{"formula": "silicon (100) surface, 2×1 dimer reconstruction, with one hydrogen atom on each dimer atom", "case": "reaction Si-H* + Ru(C6H6)(chd) → Si-Ru(C6H6)(chd·H)* (Ru(C6H6)(chd) = (benzene)(1,3-cyclohexadiene)ruthenium), 1.18 nm² cell, gas at 10 Pa", "xc": "transition-state theory on optB88-vdW//r2SCAN+rVV10", "remark": "r2SCAN+rVV10 missed its lab check on sticking probabilities; a lower path may exist; with estimated vibrations", "Ea(from adsorbed state, 250 °C) in the Arrhenius rate law [eV]": 1.43, "log10 of the surface reaction rate constant relative to the adsorbed state, k in s⁻¹, T = 250 °C": -1.4, "log10(k_rev/s⁻¹) at 250 °C": 1.2, "log10 of the forward turnover frequency in s⁻¹ at 250 °C, neglecting the reverse reaction": -8.4}
{"formula": "amorphous indium gallium zinc oxide with an atomic ratio of In:Ga:Zn = 1:3:2", "case": "O atom (neighbours Ga at 1.85 Å (which has 4 O), Ga at 1.85 Å (4 O), Zn at 1.89 Å (3 O); 2.84 Å from the defect) at an O vacancy (charge 0; the missing O was bonded to 2 Ga and 1 Zn; nearest metals Ga at 1.5 Å, Ga at 1.8 Å, Zn at 2.7 Å, Ga at 3.4 Å and Zn at 3.5 Å)", "xc": "r2SCAN with half a core hole", "remark": "such values missed their lab check; a learned potential made the glass", "defect-induced shift of the same atom's O K-edge onset [eV]": 0.29, "O K-edge XANES centroid shift (same atom, with defect minus without) [eV]": 0.10}
{"formula": "V_O in amorphous In-Zn-O (In:Zn = 5:1 at. ratio)", "case": "mean over O sites bonded to 2 In + 1 Zn", "xc": "r2SCAN", "remark": "a learned potential made the glass; not checked against measurements", "ΔE relative to the O-site average, q = +2 [eV]": -0.19}
{"formula": "In-Ga-O in the amorphous phase (In:Ga at. ratio 1:1)", "case": "Ga atom (neighbours O at 1.81, 1.82 and 1.86 Å; H at 1.58 Å; nearest metal Ga at 2.88 Å; 1.58 Å from the defect) at an O vacancy holding one H (charge -1; as H on metal; the missing O was bonded to 3 In and 1 Ga; nearest metals In at 2.0 Å, Ga at 2.1 Å, In at 2.2 Å, In at 2.4 Å and Ga at 3.2 Å)", "xc": "r2SCAN ΔSCF", "remark": "not checked against measurements; a learned potential made the glass; it may ionize in a larger cell; metals trap two of the electrons, and in HSE06 such forms are almost never as stable as charge +1; without the cell's charged background, about 0.2 eV higher per unit of positive charge", "core-electron binding energy shift ΔCEBE of Ga 2p from the Ga mean in the defect-free film [eV]": -0.20}
{"formula": "the CsCl-type IrAl(110) / 7 atomic planes of N-terminated rock-salt TiN(111) / CsCl-type IrAl(110) junction", "case": "listed from the bottom up, matched at 6:10:6 surface cells, strained by up to 1.3%, each crystal's close-packed rows turned from the last one's by 19° then 19°", "xc": "PBEsol + SOC + Landauer transport", "remark": "the same calculation in r2SCAN missed its lab check on sharp joins of pure metals; an idealized interface", "RA product [fΩ m²]": 10.5, "mean electron reflection probability [%]": 76.2, "G/A (Landauer) [×10¹⁵ S/m²]": 0.07248}
{"formula": "second intermediate in the aqueous cleavage of the Si-N bond of SiF3-N(SiH3)2 (a cluster model of silicon nitride) by water (helped by ethylenediamine)", "case": "3 further explicit waters, etchant at 1 mol/L, associative path; at this point: adduct", "xc": "ωB97M-V/SMD//B3LYP-D4", "Wiberg bond index of the Si–N bond to the leaving group": 0.72, "IAO atomic charge at the Si centre [e]": 1.93, "leaving N atom charge (IAO) [e]": -1.33, "Wiberg bond order (WBO) of the new silicon–oxygen bond": 0.74}
{"formula": "hexagonal HfIrSn", "sg": "P-62m", "case": "r2SCAN structure", "xc": "HSE06", "ballistic conductance per unit area across the (0001) plane [×10¹⁵ S/m²]": 0.387, "ballistic conductance per unit area across the (10-10) plane [×10¹⁵ S/m²]": 0.0447, "ballistic conductance per unit area across the (11-20) plane [×10¹⁵ S/m²]": 0.0447, "ballistic conductance per unit area across the (10-11) plane [×10¹⁵ S/m²]": 0.335}
{"formula": "amorphous Ga-Zn oxide (Ga:Zn = 1:5)", "case": "Zn atom (neighbours O at 1.92, 1.94, 1.96 and 2.02 Å; nearest metal Ga at 2.70 Å; 2.36 Å from the defect) at interstitial H (charge 0; as H on metal; nearest metals Zn at 1.7 Å, Zn at 1.7 Å, Zn at 2.4 Å, Ga at 3.0 Å and Ga at 3.3 Å)", "xc": "LAK on r2SCAN geometries", "remark": "a learned potential made the glass; the isotropic part lacks core polarization; this form is never the stable one in HSE06", "contact hyperfine coupling to the Zn-67 nucleus [MHz]": -8.0, "principal ⁶⁷Zn HFCC (smallest in magnitude) [MHz]": -7.4, "⁶⁷Zn hyperfine principal value (intermediate in magnitude) [MHz]": -8.2, "⁶⁷Zn HFC tensor principal value of greatest magnitude [MHz]": -8.4}
{"formula": "In-Zn-O in the amorphous phase (In:Zn at. ratio 1:3)", "case": "In atom (bonded to 5 O; to 6 O without the defect; 2.81 Å from the defect) at an O vacancy (charge +2; the missing O was bonded to 2 In and 2 Zn; nearest metals In at 1.6 Å, Zn at 2.8 Å, In at 2.8 Å, Zn at 3.2 Å and Zn at 3.2 Å)", "xc": "r2SCAN", "remark": "not checked against measurements; a learned potential made the glass; includes a lasting rearrangement of the glass; without the cell's charged background, about 0.2 eV higher per unit of positive charge; with the core hole its sign may differ", "initial-state In 1s core-level binding energy shift relative to the In average in the defect-free film [eV]": 0.26, "defect-induced initial-state shift in the In 1s binding energy of the same atom [eV]": 0.16}
{"formula": "α-cristobalite SiO2(101) with a single-silanol density of 4.9 nm⁻²", "case": "band of the C-C stretch of CH bonded to two C and Hf (the higher in wavenumber of 2 such; 2 modes per cell) at the reacting site before the step O-Hf(C5H5)(NMe2)2* → O-HfH(C5H5)(NMe2)* + MeN=CH2 (earlier: HfCp(NMe2)3 binds at O-H and loses NMe2 as HNMe2), 1.6 nm² cell", "xc": "PBEsol", "remark": "not checked against measurements; rough, from few k-points", "IR band intensity per simulation cell (sum over both field directions parallel to the surface) [km/mol]": 2.1}
{"formula": "an isolated pair of neutral K and Co atoms", "case": "lowest electronic state found, relative to the separate atoms", "xc": "scalar-relativistic ωB97M-V", "remark": "not checked against measurements", "interaction energy at a separation of 0.5 Å [eV]": 982.8, "interaction energy at a separation of 0.6 Å [eV]": 531.1, "interaction energy at a separation of 0.7 Å [eV]": 288.4, "interaction energy at a separation of 0.8 Å [eV]": 165.5, "interaction energy at a separation of 0.9 Å [eV]": 100.1, "interaction energy at a separation of 1 Å [eV]": 62.87}
{"formula": "Si0.5Ge0.5(100)-(2×1), with one H on each dimer atom", "case": "C atom (in C5H3F6O2; bonded to H and 2 C) of reacted hexafluoroacetylacetone (enol) (turned into C5H3F6O2 (with H from the slab, on Si)), coverage 0.82 per nm²", "xc": "HSE06 ΔSCF on r2SCAN+rVV10 geometries", "remark": "its lab check passed, but had no case like this; one random arrangement of the alloy; other products may be lower", "EB(C 1s) (adsorbate-free surface E_vac = 0, calibrated to one experimental line) [eV]": 289.54}
{"formula": "surface step SiH2CH3(ads) → CH3(ads) + SiH2(ads) on CsCl-structured RuSi(110) with mixed Ru/Si termination", "xc": "harmonic transition-state theory on rev-vdW-DF2", "remark": "this method missed its lab check on barriers", "log10(kf/s⁻¹) at 200 °C": -0.6, "log10(kf/s⁻¹) at 300 °C": 1.7, "log10(kf/s⁻¹) at 400 °C": 3.3, "log10 of the reverse rate constant in s⁻¹ at 300 °C, per site at unit coverages": 9.3}
{"formula": "gas-phase Cr–Cl bond cleavage in CrCl⁻ yielding Cr⁻ + Cl", "xc": "ωB97M-V//ωB97X-D3(BJ)", "remark": "not checked against measurements; a ground state's spin is unsure", "ΔE_diss(0 K) [eV]": 4.40}
{"formula": "the gas-phase dissociation MoOCl(NH2)⁻ → MoCl(NH2)⁻ + O", "xc": "ωB97M-V//ωB97X-D3(BJ)", "remark": "not checked against measurements; a ground state's spin is unsure", "ΔE_diss(0 K) [eV]": 6.86}
{"formula": "interstitial C at the asymmetric 52.2° grain boundary (3 -4 0)/(2 -11 10) (Σ75) in CsCl-type RuAl", "case": "site ranked 3 of 125 from the most stable by a learned potential, 0.75 solute atoms per nm²", "xc": "RPBE", "remark": "not checked against measurements", "E(segregated) − E(most stable site in bulk RuAl) [eV]": -1.37}
{"formula": "Cu(111) (clean surface)", "case": "reaction [C5H7O2]* + HfI4 → I* + [C5H7O2]HfI3* at a full inhibitor layer of acetylacetone (enol) (bound by Hacac → C5H7O2* + ½ H2; 2.7 per nm²), 1.48 nm² cell, gas at 10 Pa", "xc": "transition-state theory on optB88-vdW//r2SCAN+rVV10", "remark": "not checked against measurements; from a constrained structure, not a true saddle; the top may be a constrained point on the way into the layer; with estimated vibrations", "Ea(from adsorbed state, 250 °C) in the Arrhenius rate law [eV]": 0.33, "log10 of the surface reaction rate constant relative to the adsorbed state, k in s⁻¹, T = 250 °C": 8.9, "log10 of the reaction probability per surface collision at 250 °C": -3.8}
{"formula": "rearranged form of fluorinated rutile TiO2(110), with terminal F and bridging F, after replacing 3.5 O per nm² by 2 F each", "case": "1.15 nm² cell", "xc": "HSE06//r2SCAN+rVV10", "remark": "a rebuilt layer, which a real surface needn't reach; sensitive to the slab's thickness", "change in vacuum level on surface modification, aligned to the potential in the slab interior [eV]": 0.33}
{"formula": "perovskite-type BaZrO3 in which calcium replaces 1 of the barium atoms in 8 formula units", "case": "stress-free, space group Pm, pseudocubic axes a ≤ b ≤ c", "xc": "PBEsol on r2SCAN+rVV10 geometries", "remark": "this method missed its lab check", "a-axis high-frequency permittivity ε∞": 4.88, "bb component of the electronic dielectric tensor": 4.87, "cc component of the high-frequency dielectric tensor ε∞": 4.93}
{"formula": "wurtzite AlN with Si on 6.25% of the cation sites and compensating vacancies on 2.08% of the cation sites", "case": "stress-free, one quasi-random Al44Si3N48 cell, single domain", "xc": "r2SCAN", "remark": "the same calculation in r2SCAN+rVV10 missed its lab check", "piezoelectric strain coefficient d33 [pm/V]": 5.0, "piezoelectric strain coefficient d31 [pm/V]": -2.0, "piezoelectric strain coefficient d15 [pm/V]": -2.6, "clamped-film piezoelectric coefficient d33,f along c [pm/V]": 3.92}
{"formula": "InGaZnO4:Ti (R3m, 11.1% substitution on the Zn site, [Ti] = 1.4×10²¹ cm⁻³)", "case": "crystal with Ga and Zn in separate layers, periodic array of neutral dopants, at the undoped r2SCAN lattice, no spin-orbit coupling", "xc": "r2SCAN", "remark": "not checked against measurements; the Fermi level is uncertain; dopant states pin the Fermi level, so the carrier count is an estimate", "electron Fermi energy referenced to the conduction band edge [eV]": 1.395}
{"formula": "HfZrO4", "sg": "P21", "case": "Sb on Hf's site, an ordered alloy", "xc": "HSE06", "remark": "this method missed its lab check", "highest stable charge state [e]": 1, "minimum stable charge state [e]": -1}
{"formula": "amorphous indium gallium zinc oxide with an atomic ratio of In:Ga:Zn = 5:1:6", "case": "O atom (bonded to 3 In and 1 Ga; 3.83 Å from the defect) at an O vacancy (charge 0; the missing O was bonded to 2 In and 2 Zn; nearest metals In at 1.4 Å, Zn at 2.2 Å, Zn at 2.6 Å, Zn at 2.6 Å and In at 2.7 Å)", "xc": "r2SCAN", "remark": "such values missed their lab check; a learned potential made the glass; the sign means little, as η is near 1", "oxygen-17 quadrupolar coupling C_Q [MHz]": 1.74, "electric field gradient asymmetry parameter": 0.96}
{"formula": "amorphous indium gallium zinc oxide with an atomic ratio of In:Ga:Zn = 1:1:2", "case": "Zn atom (bonded to 4 O; 3.97 Å from the defect) at interstitial H (charge -1; as H on metal; nearest metals Zn at 1.5 Å, In at 2.0 Å, In at 3.3 Å, Zn at 3.6 Å and In at 3.7 Å)", "xc": "HSE06 on r2SCAN geometries", "remark": "such values missed their lab check; a learned potential made the glass; usually not the lowest form at this charge; includes a lasting rearrangement of the glass", "C_Q (e²qQ/h) of ⁶⁷Zn [MHz]": -24.9}